Simulation summary

With r²SCAN+rVV10, we obtain for Cl₈CsGe₂Y [P-1] a formation energy of -1.75 eV/atom. With r2SCAN, we obtain for Sr₂Sc₂Sn₂O (strontium scandium tin oxide) [I4/mmm] a formation energy of -1.53 eV/atom. Calculations on Au₅Zn₅Ga₂ intermetallic [P-1] with r2SCAN yield a formation energy of -0.15 eV/atom. With r²SCAN+U, we obtain for Ca3Mn2WO9 [P21/c] a formation energy of -2.72 eV/atom. With r2SCAN, we obtain for HfTiAs₂ (hafnium titanium arsenide) [P-3m1] a formation energy of -1.10 eV/atom. Calculations on ScCuZn₂ intermetallic [Cmcm] with r2SCAN yield a formation energy of -0.32 eV/atom. With r²SCAN+rVV10, we obtain for Tl₃Mn₂VTe₆ (thallium manganese vanadium telluride) [C2/m] a formation energy of -0.45 eV/atom. Calculations on Na2Pa2USe6 [C2/m] with r²SCAN+rVV10 yield a formation energy of -1.53 eV/atom.